Simulation summary

We ran HSE06@PBE on Na2Cd3Se4 (P-43m) and found that its calculated band gap is 1.78 eV.

When AlB7N8 (Fmm2) (at 2 GPa) is calculated with PBE+D3(BJ), the calculated band gap is 3.50 eV.

When SnSi2CGe2 (Cm) (biaxially strained by +1.2% in the (001) plane) is calculated with r2SCAN, the calculated band gap is 0.00 eV.

When BeCdNCl (P3m1) (at 20 GPa) is calculated with GW (G0W0@PBE), the calculated band gap is 1.39 eV.

Measurements on unstrained Si3N4 (amorphous) find a band gap of 5.0 eV (298 K). We ran HSE06@PBE on beta-Si3N4 (biaxially strained by +1.2% in the (0001) plane) and found that its calculated band gap is 5.89 eV.

When ThAu2 (P6/mmm) (1.5 GPa) is calculated with WC, the calculated band gap is 0.00 eV.

When GaAlSb2 (R3m) is calculated with PBE, the calculated band gap is 0.17 eV.

When YAlO3 (Cc) is calculated with BLYP, the calculated band gap is 3.76 eV.

When Ni6SbSe2 (I4mm) is calculated with optB88-vdW, the calculated band gap is 0.00 eV.

We ran PBE on NiPdGe2 (P21/m) and found that its calculated band gap is 0.00 eV.

Measurements on Si (Fd-3m) find a band gap of 1.11 eV (diamond, 298 K). We ran GW (G0W0@PBE) on Si and found that its calculated band gap is 1.16 eV.

We ran HSE06@PBE on K4AlTaCl12 (R-3m) and found that its calculated band gap is 2.89 eV.

When GeSn3S7Se (P3m1) is calculated with PBE, the calculated band gap is 0.37 eV.

We ran WC on ScInAlN3 (P3m1) (biaxially strained by -1% in the (0001) plane) and found that its calculated band gap is 1.58 eV.

When CrTaTe4 (Cmmm) is calculated with HSE06, the calculated band gap is 0.00 eV.

We ran PBEsol on SrHg2CO (P3m1) and found that its calculated band gap is 0.00 eV.

We ran revPBE on Pb3HfZrTiO9 (P3m1) (biaxially strained by +2% in the (0001) plane) and found that its calculated band gap is 2.67 eV.

When Lu2ZrN2S2 (P-6m2) (using the Y2ZrN2S2 cell parameters) is calculated with PBE0@PBE, the calculated band gap is 2.68 eV.

We ran r2SCAN on VW (Cmmm) and found that its calculated band gap is 0.00 eV.

We ran HSE06@PBE on an atomically thin sheet of MoWSe4 and found that its calculated band gap is 2.11 eV.

When YLuSi2O7 (C2) is calculated with PBE, the calculated band gap is 4.86 eV.

When SiSn (P-6m2) is calculated with LDA (remark: doubtful: the gap is so narrow that the bands may be crossed or inverted), the calculated band gap is 0.05 eV.

We ran r2SCAN on Li3PS4 (I-42m) and found that its calculated band gap is 3.27 eV.

We ran PBEsol on GdRu2Si2 (I4/mmm) and found that its calculated band gap is 0.00 eV.